Relaxed structures from a DFT study of these cases:
- an O vacancy with added H and OH near the interface of SiO2 on Si(001) (model 3)
- an O vacancy near the interface of SiO2 on Si(001) (model 3)

They can include metastable forms and reference structures, such as a clean host or a free molecule. Learned potentials proposed many of the starting structures, and made any amorphous part.

A periodic cell (H8O69Si133, charge +2), relaxed in r2SCAN:
210
Lattice="10.8886 0 0 0 10.8886 0 0.5359 0.1607 30.0152" pbc="T T T"
O 2.811 8.202 0.144
O 8.329 2.706 0.239
Si 4.402 4.109 0.587
Si 1.654 7.107 0.561
Si 3.938 9.323 0.588
Si 1.282 1.291 0.664
Si 7.253 1.563 0.734
Si 7.447 7.378 0.729
Si 9.14 9.102 0.693
Si 9.441 3.787 0.796
Si 2.823 5.416 1.832
Si 2.827 0.045 1.944
Si 5.581 8.212 1.926
Si 5.672 2.772 2.037
Si 8.316 5.526 1.953
Si 0.085 8.215 1.952
Si 8.308 10.843 2.08
Si 0.061 2.627 2.15
Si 4.218 6.77 3.234
Si 4.226 1.388 3.303
Si 1.491 4.097 3.299
Si 1.456 9.576 3.312
Si 6.976 4.168 3.37
Si 9.711 6.797 3.354
Si 6.844 9.57 3.386
Si 9.634 1.282 3.481
Si 2.851 8.161 4.633
Si 2.856 2.743 4.687
Si 0.162 5.44 4.729
Si 5.556 5.479 4.718
Si 8.28 8.172 4.692
Si 5.532 0.048 4.756
Si 8.289 2.745 4.755
Si 0.143 10.852 4.805
Si 4.174 9.526 6.05
Si 1.499 1.38 6.075
Si 6.913 1.397 6.098
Si 4.207 4.102 6.062
Si 9.679 4.085 6.086
Si 1.516 6.822 6.053
Si 6.926 6.83 6.072
Si 9.63 9.505 6.099
Si 8.295 5.449 7.438
Si 0.133 8.15 7.447
Si 5.553 8.192 7.445
Si 2.836 10.889 7.449
Si 0.135 2.72 7.471
Si 5.56 2.755 7.465
Si 2.858 5.464 7.455
Si 8.281 10.905 7.461
Si 4.192 1.38 8.786
Si 9.646 1.369 8.829
Si 1.5 4.088 8.805
Si 6.935 4.108 8.813
Si 4.212 6.827 8.822
Si 9.661 6.793 8.797
Si 1.469 9.532 8.804
Si 6.903 9.555 8.809
Si 8.278 8.159 10.139
Si 2.865 2.736 10.19
Si 8.279 2.741 10.208
Si 11.018 5.427 10.178
Si 5.586 5.467 10.2
Si 2.835 8.189 10.197
Si 5.538 10.933 10.178
Si 11.008 10.881 10.198
Si 1.503 1.365 11.526
Si 1.491 6.777 11.529
Si 9.607 9.505 11.508
Si 4.183 9.588 11.544
Si 6.864 1.413 11.553
Si 4.235 4.098 11.553
Si 9.656 4.098 11.56
Si 6.949 6.831 11.554
Si 8.196 10.857 12.836
Si 11.035 2.705 12.892
Si 2.895 5.457 12.923
Si 10.943 8.088 12.853
Si 5.574 8.231 12.874
Si 5.558 2.784 13.017
Si 8.3 5.462 12.955
Si 2.842 10.938 12.97
Si 9.569 1.321 14.105
Si 1.416 9.449 14.126
Si 1.529 4.063 14.239
Si 4.28 6.875 14.245
Si 6.871 9.569 14.305
Si 4.195 1.422 14.4
Si 6.957 4.164 14.385
Si 9.64 6.801 14.357
Si 10.87 10.747 15.418
Si 2.805 8.195 15.518
Si 8.368 2.687 15.593
Si 11.069 5.383 15.625
Si 5.744 5.727 15.732
Si 8.258 8.229 15.673
Si 3.026 2.989 15.761
Si 5.569 10.95 15.756
O 1.05 0.909 16.079
Si 10.108 3.635 16.855
Si 4.146 4.623 16.928
Si 1.754 6.6 16.875
Si 3.965 9.652 16.906
Si 7.266 1.198 17.035
Si 9.405 9.773 16.974
Si 6.894 7.16 17.243
Si 0.833 1.979 17.281
O 2.333 2.605 17.25
O 2.952 5.649 17.431
O 8.357 10.937 17.468
H 3.038 10.563 17.633
H 4.676 3.942 18.114
H 9.705 4.023 18.22
O 1.042 7.281 18.156
O 9.973 9.041 18.324
O 6.847 2.043 18.358
Si 5.348 8.53 18.374
O 0.413 1.119 18.585
O 7.484 4.581 18.822
O 9.547 6.469 18.939
Si 10.616 7.692 18.982
Si 7.959 6.109 19.129
O 6.022 9.787 19.199
Si 6.921 3.211 19.495
O 4.726 7.508 19.5
O 5.439 3.42 20.108
Si 10.994 1.058 20.17
O 9.394 0.84 20.449
O 11.114 8.031 20.477
O 4.886 0.885 20.614
H 8.631 2.294 20.589
O 7.674 6.421 20.704
Si 5.676 10.38 20.68
O 0.531 2.485 20.771
O 7.835 2.823 20.755
O 0.818 10.64 20.805
Si 4.664 2.408 21.118
O 3.1 2.733 21.058
Si 4.48 7.704 21.103
O 1.578 4.863 21.412
O 2.987 7.191 21.443
O 4.732 9.281 21.423
O 7.094 10.595 21.411
Si 11.052 9.305 21.471
Si 1.678 3.242 21.629
Si 8.641 10.9 21.664
O 9.472 9.526 21.776
O 5.499 6.843 21.999
Si 6.979 6.231 22.168
Si 2.346 5.978 22.304
O 5.264 2.587 22.608
O 6.928 4.682 22.619
O 0.934 9.034 22.849
O 8.799 0.855 23.018
O 3.544 5.185 23.059
O 1.406 2.802 23.153
O 7.715 7.053 23.353
Si 6.23 3.521 23.508
O 1.404 6.558 23.48
H 1.883 3.237 23.868
Si 0.732 7.926 24.008
O 7.271 2.569 24.295
O 10.073 7.633 24.251
Si 8.117 1.201 24.434
Si 3.959 5.079 24.612
O 5.345 4.264 24.654
Si 8.6 7.223 24.692
O 7.183 10.831 24.902
O 2.751 4.219 25.287
O 4.107 6.538 25.29
O 1.367 8.459 25.377
O 9.331 1.441 25.479
O 8.652 5.812 25.513
O 8.039 8.412 25.653
O 5.497 8.799 25.672
H 2.804 10.521 25.775
Si 6.921 9.562 25.882
O 0.775 2.691 26.138
Si 4.602 7.635 26.376
Si 2.178 9.37 26.433
Si 10.171 2.227 26.598
Si 2.052 3.567 26.584
O 9.373 3.598 26.966
Si 8.972 5.174 26.964
O 3.329 8.382 27.053
O 3.137 2.611 27.306
O 5.321 4.143 27.409
O 6.944 10.168 27.4
O 5.463 6.822 27.499
O 1.66 4.768 27.589
O 10.201 6.024 27.637
O 1.163 9.932 27.578
O 5.392 1.439 27.718
O 10.375 1.167 27.827
O 7.644 5.325 27.875
Si 4.585 2.812 27.978
Si 6.054 5.434 28.079
Si 6.167 0.219 28.451
Si 0.586 5.531 28.509
Si 11.045 10.754 28.532
O 9.925 9.732 29.143
O 1.373 6.738 29.258
H 7.687 7.298 29.316
O 5.11 10.19 29.281
O 7.224 0.911 29.465
O 4.418 3.099 29.577
O 10.906 4.477 29.595
H 2.34 2.384 29.68
O 5.761 5.363 29.692
O 0.928 0.337 29.882

A periodic cell (H8O69Si133), relaxed in r2SCAN:
210
Lattice="10.8886 0 0 0 10.8886 0 0.5359 0.1607 30.0152" pbc="T T T"
O 2.81 8.204 0.142
O 8.319 2.715 0.235
Si 4.402 4.116 0.626
Si 1.656 7.111 0.596
Si 3.932 9.326 0.616
Si 1.287 1.308 0.706
Si 9.147 9.113 0.733
Si 7.249 1.572 0.767
Si 9.428 3.791 0.821
Si 7.452 7.395 0.761
Si 2.817 5.42 1.84
Si 5.575 8.223 1.939
Si 2.827 0.048 1.959
Si 8.319 5.533 1.962
Si 0.091 8.217 1.964
Si 5.675 2.781 2.052
Si 8.302 10.855 2.09
Si 0.039 2.633 2.167
Si 4.223 1.397 3.325
Si 1.484 4.1 3.317
Si 4.217 6.774 3.258
Si 1.454 9.581 3.341
Si 6.979 4.177 3.397
Si 9.71 6.803 3.374
Si 6.84 9.579 3.406
Si 9.627 1.281 3.514
Si 2.848 8.166 4.633
Si 2.851 2.75 4.69
Si 0.158 5.445 4.736
Si 5.552 5.48 4.722
Si 8.275 8.18 4.69
Si 5.528 0.054 4.764
Si 8.287 2.751 4.759
Si 0.141 10.86 4.813
Si 1.498 1.388 6.092
Si 6.908 1.407 6.113
Si 4.201 4.106 6.078
Si 9.675 4.089 6.102
Si 1.513 6.829 6.066
Si 6.923 6.836 6.083
Si 4.169 9.53 6.063
Si 9.625 9.509 6.112
Si 8.289 5.455 7.432
Si 5.551 8.197 7.439
Si 11.011 8.157 7.441
Si 2.831 10.896 7.444
Si 0.132 2.727 7.468
Si 5.552 2.76 7.462
Si 2.853 5.47 7.45
Si 8.278 10.911 7.455
Si 4.189 1.382 8.794
Si 9.643 1.373 8.835
Si 1.495 4.094 8.812
Si 6.931 4.112 8.818
Si 4.209 6.833 8.827
Si 9.658 6.797 8.802
Si 1.462 9.537 8.807
Si 6.9 9.561 8.813
Si 8.274 8.165 10.127
Si 2.859 2.74 10.176
Si 8.275 2.746 10.193
Si 11.012 5.432 10.166
Si 5.581 5.472 10.186
Si 2.83 8.196 10.182
Si 5.534 10.937 10.166
Si 11.003 10.886 10.187
Si 1.501 1.369 11.525
Si 6.865 1.412 11.55
Si 4.231 4.1 11.549
Si 1.488 6.782 11.523
Si 6.946 6.835 11.548
Si 9.604 9.506 11.505
Si 4.18 9.592 11.54
Si 9.654 4.099 11.557
Si 10.94 8.091 12.836
Si 8.196 10.861 12.823
Si 11.029 2.711 12.871
Si 2.891 5.463 12.904
Si 8.296 5.465 12.934
Si 5.57 8.236 12.852
Si 5.556 2.784 12.996
Si 2.839 10.941 12.954
Si 9.575 1.318 14.1
Si 1.413 9.449 14.119
Si 1.527 4.064 14.225
Si 4.281 6.88 14.232
Si 9.636 6.801 14.343
Si 6.87 9.567 14.291
Si 4.197 1.423 14.391
Si 6.955 4.163 14.37
Si 10.87 10.747 15.403
Si 2.804 8.195 15.5
Si 8.362 2.688 15.571
Si 11.065 5.386 15.602
Si 3.021 2.989 15.733
Si 5.741 5.726 15.709
Si 8.255 8.228 15.654
Si 5.568 10.947 15.739
O 1.055 0.884 16.102
Si 10.106 3.632 16.831
Si 4.142 4.623 16.896
Si 1.754 6.597 16.85
Si 3.963 9.649 16.896
Si 9.401 9.771 16.948
Si 7.268 1.195 17.012
O 2.334 2.611 17.238
Si 6.888 7.16 17.23
Si 0.834 1.988 17.265
O 2.951 5.647 17.421
O 8.36 10.938 17.465
H 3.043 10.56 17.632
H 4.675 3.943 18.083
O 1.043 7.271 18.146
H 9.706 4.015 18.201
O 6.848 2.035 18.35
O 9.972 9.042 18.31
Si 5.345 8.526 18.356
O 0.423 1.157 18.599
O 7.483 4.58 18.828
O 9.545 6.469 18.943
Si 10.615 7.692 18.958
Si 7.953 6.115 19.113
O 6.024 9.776 19.204
Si 6.916 3.204 19.478
O 4.727 7.508 19.502
O 5.434 3.412 20.101
Si 10.994 1.069 20.171
O 9.394 0.846 20.453
O 11.115 8.034 20.458
O 4.881 0.877 20.621
H 8.618 2.291 20.579
O 7.675 6.419 20.701
Si 5.676 10.372 20.675
O 0.524 2.481 20.816
O 7.818 2.812 20.75
O 0.814 10.644 20.8
Si 4.665 2.404 21.113
O 3.1 2.728 21.066
Si 4.486 7.701 21.099
O 1.581 4.86 21.432
O 4.736 9.277 21.43
O 7.091 10.598 21.413
O 2.993 7.188 21.453
Si 11.047 9.303 21.452
Si 1.684 3.239 21.65
Si 8.639 10.9 21.661
O 9.468 9.524 21.764
O 5.503 6.841 22.003
Si 6.985 6.231 22.164
Si 2.35 5.98 22.317
O 5.264 2.589 22.605
O 6.931 4.682 22.622
O 0.928 9.034 22.834
O 8.8 0.843 23.023
O 3.542 5.188 23.078
O 1.433 2.804 23.18
O 7.722 7.049 23.354
Si 6.231 3.521 23.507
O 1.4 6.566 23.484
H 1.904 3.247 23.894
Si 0.729 7.939 24.005
O 7.273 2.564 24.287
O 10.071 7.651 24.255
Si 8.123 1.199 24.441
Si 3.963 5.079 24.631
O 5.346 4.258 24.655
Si 8.6 7.228 24.7
O 7.187 10.833 24.914
O 2.753 4.224 25.306
O 4.12 6.541 25.296
O 1.375 8.484 25.362
O 9.343 1.453 25.471
O 8.664 5.82 25.52
O 8.032 8.417 25.656
O 5.494 8.805 25.69
H 2.817 10.526 25.799
Si 6.918 9.57 25.906
O 0.778 2.7 26.154
Si 4.603 7.636 26.395
Si 2.174 9.378 26.447
Si 10.173 2.231 26.611
Si 2.055 3.574 26.612
O 9.366 3.601 26.958
Si 8.976 5.18 26.978
O 3.317 8.374 27.053
O 3.144 2.617 27.32
O 5.323 4.147 27.416
O 6.943 10.18 27.414
O 5.463 6.822 27.51
O 1.66 4.779 27.604
O 10.211 6.024 27.641
O 1.146 9.936 27.571
O 5.391 1.44 27.727
O 10.366 1.161 27.823
O 7.642 5.334 27.871
Si 4.592 2.816 28.004
Si 6.054 5.433 28.105
Si 6.163 0.225 28.483
Si 0.585 5.534 28.541
Si 11.045 10.761 28.555
O 9.935 9.743 29.17
O 1.369 6.74 29.279
H 7.698 7.319 29.343
O 5.103 10.188 29.289
O 7.219 0.922 29.482
O 4.431 3.108 29.591
O 10.892 4.466 29.597
H 2.352 2.42 29.74
O 5.763 5.362 29.705
O 0.959 0.367 29.864

A periodic cell (H8O69Si133, charge +2), relaxed in HSE06:
210
Lattice="10.8886 0 0 0 10.8886 0 0.5359 0.1607 30.0152" pbc="T T T"
O 2.825 8.191 0.169
O 8.32 2.709 0.271
Si 4.425 4.121 0.634
Si 1.673 7.1 0.615
Si 3.947 9.313 0.624
Si 1.292 1.297 0.721
Si 9.16 9.106 0.748
Si 7.256 1.561 0.786
Si 9.432 3.778 0.848
Si 7.466 7.383 0.787
Si 2.837 5.415 1.855
Si 2.826 0.025 1.967
Si 8.32 5.519 1.987
Si 0.098 8.203 1.977
Si 5.583 8.208 1.952
Si 5.676 2.767 2.063
Si 8.308 10.842 2.106
Si 0.044 2.617 2.185
Si 4.219 1.381 3.325
Si 1.491 4.089 3.319
Si 4.224 6.763 3.273
Si 6.975 4.162 3.41
Si 9.713 6.791 3.383
Si 1.457 9.566 3.353
Si 6.842 9.566 3.412
Si 9.631 1.267 3.529
Si 2.846 8.148 4.639
Si 2.844 2.73 4.686
Si 0.158 5.428 4.733
Si 5.546 5.46 4.734
Si 8.271 8.162 4.69
Si 5.522 0.037 4.76
Si 8.283 2.733 4.764
Si 0.141 10.843 4.823
Si 1.496 1.376 6.096
Si 6.9 1.386 6.106
Si 4.185 4.08 6.076
Si 9.67 4.077 6.097
Si 1.505 6.81 6.061
Si 6.917 6.819 6.082
Si 4.166 9.513 6.06
Si 9.617 9.49 6.107
Si 5.534 2.728 7.449
Si 2.832 5.444 7.439
Si 8.28 5.437 7.424
Si 10.997 8.132 7.429
Si 5.542 8.177 7.434
Si 2.826 10.873 7.438
Si 8.264 10.887 7.443
Si 11.01 2.716 7.463
Si 4.19 1.341 8.794
Si 9.626 1.356 8.809
Si 1.469 4.088 8.815
Si 6.904 4.088 8.786
Si 4.189 6.802 8.802
Si 9.636 6.787 8.794
Si 1.45 9.511 8.785
Si 6.896 9.534 8.806
Si 2.85 2.717 10.141
Si 8.257 8.145 10.133
Si 10.977 10.856 10.147
Si 8.233 2.714 10.15
Si 10.971 5.432 10.17
Si 5.565 5.452 10.156
Si 2.804 8.154 10.15
Si 5.533 10.886 10.175
Si 1.479 1.342 11.458
Si 6.874 1.37 11.544
Si 4.219 4.072 11.507
Si 9.552 4.103 11.509
Si 1.445 6.795 11.525
Si 6.908 6.81 11.535
Si 4.183 9.492 11.517
Si 9.59 9.504 11.498
Si 10.942 2.686 12.73
Si 2.873 5.443 12.837
Si 2.819 10.869 12.845
Si 5.561 2.766 12.946
Si 8.209 5.447 12.945
Si 10.914 8.128 12.863
Si 5.547 8.15 12.902
Si 8.198 10.831 12.855
Si 1.403 4.074 14.045
Si 9.596 1.341 14.096
Si 4.266 1.276 14.245
Si 1.439 9.475 14.151
Si 4.224 6.759 14.268
Si 9.565 6.813 14.303
Si 6.861 9.52 14.304
Si 6.89 4.111 14.409
Si 2.5 2.393 15.245
Si 10.971 10.883 15.422
Si 11.029 5.412 15.498
Si 2.82 8.17 15.493
Si 8.385 2.69 15.579
Si 8.208 8.181 15.703
Si 5.566 10.905 15.749
Si 5.463 5.433 15.827
O 1.267 1.295 15.996
Si 10.084 3.77 16.844
Si 1.637 6.646 16.788
O 2.584 2.981 16.925
Si 3.95 9.623 16.906
Si 7.253 1.221 16.995
Si 9.406 9.821 16.973
Si 0.955 2.308 17.342
Si 3.724 4.394 17.279
Si 6.751 7.042 17.253
O 8.356 10.979 17.429
O 2.668 5.58 17.494
H 2.982 10.553 17.557
O 0.904 7.376 18.014
H 9.754 4.174 18.219
O 6.832 2.071 18.313
Si 5.3 8.507 18.396
O 9.949 9.16 18.357
O 0.75 1.339 18.594
H 4.233 3.899 18.551
O 7.543 4.566 18.813
O 9.477 6.58 18.927
Si 10.567 7.776 18.961
Si 7.919 6.12 19.146
O 6.012 9.772 19.164
Si 6.978 3.2 19.482
O 4.697 7.519 19.555
O 5.513 3.411 20.12
Si 11.161 1.135 20.175
O 9.556 0.921 20.387
O 11.178 8.081 20.414
H 8.751 2.358 20.54
O 4.931 0.886 20.61
O 7.908 2.795 20.715
O 7.671 6.382 20.725
Si 5.75 10.392 20.651
O 0.947 10.669 20.725
O 0.636 2.542 20.833
O 3.179 2.78 21.026
Si 4.731 2.405 21.135
Si 4.533 7.731 21.17
O 7.214 10.658 21.249
Si 11.142 9.352 21.418
O 1.66 4.908 21.458
O 3.038 7.253 21.534
O 4.861 9.299 21.458
Si 8.739 10.979 21.59
Si 1.794 3.296 21.687
O 9.569 9.61 21.686
O 5.545 6.843 22.035
Si 7.017 6.216 22.215
Si 2.389 6.032 22.381
O 5.308 2.578 22.62
O 6.952 4.667 22.652
O 0.989 9.073 22.802
O 8.819 0.889 22.969
O 3.566 5.223 23.131
O 1.571 2.81 23.192
O 7.785 7.038 23.364
O 1.4 6.614 23.503
Si 6.256 3.509 23.55
H 1.98 3.26 23.939
Si 0.758 8.009 24.008
O 10.094 7.753 24.242
O 7.297 2.545 24.302
Si 8.167 1.19 24.424
O 5.356 4.238 24.677
Si 3.986 5.082 24.684
Si 8.655 7.251 24.718
O 7.254 10.809 24.887
O 2.767 4.23 25.335
O 4.163 6.538 25.336
O 1.422 8.573 25.336
O 9.399 1.453 25.427
O 8.763 5.84 25.515
O 8.049 8.41 25.675
O 5.523 8.809 25.708
Si 6.947 9.575 25.912
H 2.865 10.584 25.871
O 0.804 2.69 26.163
Si 4.63 7.648 26.427
Si 2.208 9.418 26.471
Si 10.195 2.223 26.6
Si 2.07 3.566 26.639
O 9.385 3.593 26.937
Si 9.01 5.175 26.977
O 3.334 8.387 27.056
O 3.164 2.615 27.336
O 5.334 4.153 27.434
O 6.956 10.21 27.406
O 5.474 6.831 27.548
O 1.666 4.756 27.637
O 1.155 9.933 27.588
O 10.228 6.003 27.678
O 10.362 1.143 27.804
O 5.405 1.449 27.765
O 7.654 5.34 27.831
Si 4.606 2.824 28.025
Si 6.075 5.436 28.114
Si 6.178 0.226 28.499
Si 0.599 5.515 28.575
Si 11.047 10.76 28.559
O 9.949 9.741 29.193
O 1.389 6.715 29.312
O 5.132 10.174 29.308
H 7.719 7.294 29.373
O 7.23 0.907 29.509
O 4.431 3.127 29.607
O 10.903 4.46 29.64
O 5.81 5.349 29.719
H 2.396 2.415 29.787
O 0.954 0.389 29.862

A periodic cell (H8O69Si133), relaxed in HSE06:
210
Lattice="10.8886 0 0 0 10.8886 0 0.5359 0.1607 30.0152" pbc="T T T"
O 2.82 8.19 0.172
O 8.317 2.71 0.267
Si 4.413 4.116 0.637
Si 1.668 7.097 0.618
Si 3.938 9.313 0.642
Si 1.294 1.293 0.722
Si 7.251 1.565 0.787
Si 9.43 3.781 0.846
Si 7.466 7.388 0.794
Si 9.16 9.11 0.754
Si 2.833 5.415 1.861
Si 2.824 0.028 1.98
Si 8.324 5.523 1.99
Si 0.099 8.204 1.981
Si 5.584 8.213 1.96
Si 5.675 2.771 2.065
Si 8.306 10.848 2.106
Si 0.045 2.62 2.181
Si 4.223 1.387 3.335
Si 1.492 4.09 3.326
Si 4.226 6.767 3.277
Si 6.979 4.167 3.411
Si 9.717 6.794 3.39
Si 1.456 9.566 3.36
Si 6.845 9.572 3.419
Si 9.631 1.273 3.528
Si 2.852 8.155 4.646
Si 2.854 2.741 4.698
Si 0.166 5.435 4.743
Si 5.556 5.471 4.735
Si 8.279 8.171 4.697
Si 5.53 0.047 4.771
Si 8.289 2.742 4.766
Si 0.143 10.85 4.823
Si 1.5 1.38 6.096
Si 6.91 1.399 6.117
Si 4.203 4.097 6.083
Si 9.679 4.08 6.103
Si 1.518 6.818 6.072
Si 6.927 6.829 6.088
Si 4.172 9.523 6.067
Si 9.626 9.5 6.117
Si 8.294 5.447 7.43
Si 11.014 8.147 7.438
Si 5.553 8.19 7.439
Si 2.833 10.888 7.443
Si 0.134 2.719 7.467
Si 5.554 2.752 7.46
Si 2.855 5.461 7.451
Si 8.279 10.903 7.454
Si 4.191 1.375 8.788
Si 9.643 1.366 8.829
Si 1.496 4.087 8.807
Si 6.933 4.105 8.81
Si 4.21 6.826 8.822
Si 9.66 6.789 8.796
Si 1.463 9.528 8.8
Si 6.902 9.555 8.808
Si 8.275 8.157 10.115
Si 2.861 2.733 10.165
Si 8.274 2.737 10.182
Si 11.013 5.427 10.157
Si 5.583 5.465 10.174
Si 2.829 8.189 10.172
Si 5.535 10.93 10.158
Si 11.004 10.878 10.174
Si 1.502 1.361 11.506
Si 6.865 1.405 11.539
Si 4.232 4.093 11.532
Si 9.65 4.094 11.539
Si 1.488 6.777 11.513
Si 6.945 6.829 11.531
Si 9.606 9.5 11.489
Si 4.178 9.585 11.524
Si 11.027 2.704 12.841
Si 10.939 8.089 12.82
Si 5.567 8.227 12.83
Si 8.197 10.851 12.804
Si 2.895 5.456 12.884
Si 8.292 5.459 12.912
Si 2.838 10.934 12.933
Si 5.553 2.779 12.978
Si 9.578 1.314 14.07
Si 1.414 9.448 14.101
Si 1.523 4.056 14.19
Si 4.281 6.873 14.212
Si 6.949 4.162 14.346
Si 9.628 6.798 14.316
Si 6.864 9.558 14.265
Si 4.192 1.415 14.367
Si 10.862 10.742 15.377
Si 8.361 2.684 15.53
Si 2.807 8.191 15.475
Si 11.065 5.383 15.556
Si 8.234 8.21 15.63
Si 3.007 2.981 15.7
Si 5.736 5.719 15.692
Si 5.566 10.94 15.709
O 1.033 0.861 16.115
Si 10.101 3.637 16.78
Si 1.746 6.59 16.811
Si 4.126 4.613 16.863
Si 3.969 9.642 16.872
Si 9.383 9.759 16.904
Si 7.268 1.193 16.97
Si 0.821 1.995 17.245
O 2.321 2.609 17.201
Si 6.877 7.152 17.221
O 2.94 5.641 17.379
O 8.352 10.931 17.419
H 3.048 10.558 17.598
H 4.651 3.934 18.054
H 9.692 4.042 18.14
O 1.024 7.257 18.1
O 6.85 2.041 18.3
Si 5.337 8.524 18.349
O 9.965 9.031 18.257
O 0.404 1.211 18.601
O 7.477 4.579 18.804
O 9.537 6.473 18.93
Si 10.609 7.692 18.919
Si 7.951 6.108 19.103
O 6.009 9.775 19.194
Si 6.91 3.198 19.438
O 4.725 7.513 19.5
O 5.425 3.39 20.056
Si 10.996 1.095 20.172
O 11.122 8.055 20.407
O 9.401 0.871 20.474
O 4.874 0.867 20.621
H 8.596 2.269 20.552
O 7.808 2.809 20.707
O 7.684 6.396 20.694
Si 5.677 10.369 20.667
O 0.534 2.491 20.834
O 0.814 10.657 20.769
Si 4.667 2.4 21.09
O 3.106 2.737 21.052
Si 4.502 7.698 21.099
O 4.753 9.271 21.433
Si 11.049 9.313 21.41
O 7.098 10.603 21.387
O 1.591 4.862 21.456
O 3.014 7.182 21.459
Si 1.701 3.242 21.659
O 9.471 9.524 21.723
Si 8.641 10.898 21.656
O 5.528 6.842 21.994
Si 7.004 6.223 22.161
Si 2.356 5.99 22.331
O 5.268 2.599 22.576
O 6.935 4.68 22.63
O 0.922 9.042 22.792
O 8.789 0.804 23.039
O 3.539 5.203 23.102
O 1.47 2.791 23.185
O 7.754 7.033 23.347
Si 6.226 3.513 23.498
O 1.398 6.593 23.479
H 1.926 3.241 23.901
Si 0.734 7.973 23.985
O 7.262 2.546 24.269
O 10.08 7.692 24.265
Si 8.114 1.189 24.448
O 5.337 4.233 24.65
Si 3.965 5.07 24.647
Si 8.616 7.237 24.699
O 7.18 10.835 24.943
O 2.752 4.222 25.323
O 4.14 6.523 25.318
O 1.398 8.546 25.318
O 9.336 1.467 25.467
O 8.706 5.837 25.526
O 8.021 8.416 25.649
O 5.491 8.797 25.721
Si 6.912 9.566 25.925
H 2.849 10.552 25.85
O 0.783 2.688 26.168
Si 4.598 7.625 26.415
Si 2.18 9.392 26.448
Si 10.172 2.229 26.611
Si 2.055 3.567 26.625
O 9.377 3.606 26.957
Si 8.99 5.186 26.982
O 3.3 8.359 27.047
O 3.151 2.62 27.332
O 5.34 4.134 27.43
O 6.935 10.174 27.433
O 5.446 6.811 27.537
O 1.649 4.761 27.621
O 1.132 9.927 27.564
O 10.216 6.016 27.671
O 10.355 1.147 27.813
O 5.385 1.433 27.761
O 7.643 5.346 27.853
Si 4.596 2.815 28.021
Si 6.06 5.426 28.114
Si 6.164 0.218 28.508
Si 0.588 5.52 28.567
Si 11.045 10.758 28.554
O 9.949 9.742 29.194
O 1.385 6.713 29.308
O 5.114 10.181 29.323
H 7.716 7.301 29.379
O 7.22 0.917 29.502
O 4.426 3.122 29.602
O 10.891 4.461 29.625
O 5.788 5.347 29.715
O 0.973 0.38 29.845
H 2.394 2.411 29.785
